Calculated properties

Calculations on Li3Cr2NpS6 (C2/m) with r²SCAN yield an absolute local spin moment on Cr including SOC of 2.78 Bohr magnetons and an absolute local spin moment on Np including SOC of 3.30 Bohr magnetons.
Calculations on Li3La2PuSe6 (C2/m) with r²SCAN+rVV10 yield an absolute local spin moment on Pu including SOC of 4.62 Bohr magnetons and a total spin magnetic moment with spin-orbit coupling of 4.85 μB per formula unit.
Calculations on MoNpBa2O6 (#87) with r²SCAN+U yield an absolute local spin moment on Np including SOC of 1.62 Bohr magnetons and an absolute local spin moment on Mo including SOC of 1.66 Bohr magnetons.
With r²SCAN, we obtain for BaMg2PtAl (P4/mmm) an absolute local spin moment on Ba including SOC of 0.18 Bohr magnetons and a total spin magnetic moment with spin-orbit coupling of 0.90 μB per formula unit.
With r²SCAN, we obtain for Ir3Mg3Gd2La (#38) an absolute local spin moment on Gd including SOC of 7.06 Bohr magnetons.
With r²SCAN+U, we obtain for Mn2YbSbO6 (#14) an absolute local spin moment on Yb including SOC of 0.84 Bohr magnetons and an absolute local spin moment on Mn including SOC of 4.16 Bohr magnetons.
With r²SCAN, we obtain for PtPd3Fe4 (#51) an absolute local spin moment on Fe including SOC of 3.26 Bohr magnetons, an absolute local spin moment on Pd including SOC of 0.36 Bohr magnetons, an absolute local spin moment on Pt including SOC of 0.41 Bohr magnetons and a total spin magnetic moment with spin-orbit coupling of 13.97 μB per formula unit.
With r²SCAN, we obtain for Pt2RhV (#38) an absolute local spin moment on Rh including SOC of 0.39 Bohr magnetons, an absolute local spin moment on Pt including SOC of 0.13 Bohr magnetons and a total spin magnetic moment with spin-orbit coupling of 0.29 μB per formula unit.
Calculations on Cu2CeTlF8 (#97) with r²SCAN+U yield an absolute local spin moment on Ce including SOC of 0.78 Bohr magnetons, an absolute local spin moment on Cu including SOC of 0.71 Bohr magnetons and a total spin magnetic moment with spin-orbit coupling of 1.01 μB per formula unit.
With r²SCAN+U, we obtain for CuCm2(SO4)2(TeO3)2 (P-1) an absolute local spin moment on Cu including SOC of 0.72 Bohr magnetons and a Cm-site μ_spin magnitude (incl. SO coupling) of 6.27 Bohr magnetons.
With r²SCAN+U, we obtain for WFeSr2O6 (#2) an absolute local spin moment on Fe including SOC of 3.47 Bohr magnetons.
With r²SCAN+U, we obtain for Fe2AcTlO6 (#44) an absolute local spin moment on Fe including SOC of 3.88 Bohr magnetons.
With r²SCAN+U+rVV10, we obtain for Cu2NaTeCl8 (#2) an absolute local spin moment on Cu including SOC of 0.32 Bohr magnetons and a total spin magnetic moment with spin-orbit coupling of 0.99 μB per formula unit.
With r²SCAN, we obtain for Cm2PN4 (Pnma) a Cm-site μ_spin magnitude (incl. SO coupling) of 6.08 Bohr magnetons, an absolute local spin moment on N including SOC of 0.13 Bohr magnetons and a total spin magnetic moment with spin-orbit coupling of 12.66 μB per formula unit.
With r²SCAN+rVV10, we obtain for PaK2Br2Cl4 (#139) an absolute local spin moment on Pa including SOC of 0.84 Bohr magnetons and a total spin magnetic moment with spin-orbit coupling of 0.94 μB per formula unit.
With r²SCAN, we obtain for Ca3SbO6 (R-3) an absolute local spin moment on O including SOC of 0.16 Bohr magnetons and a total spin magnetic moment with spin-orbit coupling of 1.00 μB per formula unit.
With r²SCAN+rVV10, we obtain for NaOsOCl4 (C2/m) an absolute local spin moment on Os including SOC of 0.82 Bohr magnetons.
Calculations on NpCeS4 (#123) with r²SCAN yield an absolute local spin moment on Np including SOC of 2.79 Bohr magnetons.
Calculations on WMnLi4O6 (#5) with r²SCAN+U yield an absolute local spin moment on Mn including SOC of 4.16 Bohr magnetons and a total spin magnetic moment with spin-orbit coupling of 5.00 μB per formula unit.
Calculations on CrTa2 (#139) with r²SCAN yield an absolute local spin moment on Cr including SOC of 0.61 Bohr magnetons and a total spin magnetic moment with spin-orbit coupling of 0.44 μB per formula unit.
Calculations on PtPdF6 (#148) with r²SCAN yield an absolute local spin moment on Pd including SOC of 1.38 Bohr magnetons and a total spin magnetic moment with spin-orbit coupling of 1.98 μB per formula unit.
With r²SCAN, we obtain for OsYbBa2O6 (#225) an absolute local spin moment on Yb including SOC of 0.78 Bohr magnetons and an absolute local spin moment on Os including SOC of 1.24 Bohr magnetons.
With r²SCAN, we obtain for Ir5Rh2Mn (#139) an absolute local spin moment on Mn including SOC of 3.38 Bohr magnetons, an absolute local spin moment on Rh including SOC of 0.27 Bohr magnetons, an absolute local spin moment on Ir including SOC of 0.14 Bohr magnetons and a total spin magnetic moment with spin-orbit coupling of 2.13 μB per formula unit.
Calculations on V6AlSn (Pm-3) with r²SCAN yield an absolute local spin moment on V including SOC of 1.32 Bohr magnetons.
With r²SCAN+U, we obtain for Rb4CaPu3O12 (Im-3m) an absolute local spin moment on Pu including SOC of 1.80 Bohr magnetons and a total spin magnetic moment with spin-orbit coupling of 5.65 μB per formula unit.
Calculations on CoPb2Rb3F9 (#164) with r²SCAN+U yield an absolute local spin moment on Co including SOC of 2.64 Bohr magnetons.
With r²SCAN+rVV10, we obtain for U3AgRb4S8 (#166) an absolute local spin moment on U including SOC of 2.02 Bohr magnetons and a total spin magnetic moment with spin-orbit coupling of 6.65 μB per formula unit.
Calculations on YbIr2Si2 (I4/mmm) with r²SCAN yield an absolute local spin moment on Yb including SOC of 0.16 Bohr magnetons and a total spin magnetic moment with spin-orbit coupling of 0.17 μB per formula unit.
Calculations on FeIr4Ga3 (P4/mmm) with r²SCAN yield an absolute local spin moment on Fe including SOC of 3.36 Bohr magnetons, an absolute local spin moment on Ir including SOC of 0.25 Bohr magnetons and a total spin magnetic moment with spin-orbit coupling of 4.35 μB per formula unit.
With r²SCAN+rVV10, we obtain for TaIn2Cl6 (#139) an absolute local spin moment on Ta including SOC of 0.50 Bohr magnetons.
Calculations on Pt7Ni3 (#12) with r²SCAN yield an absolute local spin moment on Ni including SOC of 0.99 Bohr magnetons, an absolute local spin moment on Pt including SOC of 0.27 Bohr magnetons and a total spin magnetic moment with spin-orbit coupling of 4.59 μB per formula unit.
With r²SCAN, we obtain for CoMnW (#74) an absolute local spin moment on Mn including SOC of 2.64 Bohr magnetons.